First-principles data

Task: estimate the rev-vdW-DF2 result for the band of the symmetric Hf-O stretch of O bonded to C and Hf (mixed with the O-C stretch of CH3 bonded to O; one mode per cell) at the reacting site after the step O-Hf(OMe)3* + H2O → O-Hf(OH)(OMe)2* + MeOH (earlier: Hf(OMe)4 monomer binds at O-H and loses OMe as MeOH) on hydroxylated α-cristobalite SiO2(101) (single silanols, 4.9 OH/nm²) (slab model with a cell area of 1.6 nm²) (remark: such values missed their lab check in r2SCAN+rVV10; the product may have lower forms; less sure, as it couples to atoms that were held).
Answer: harmonic wavenumber 490 cm-1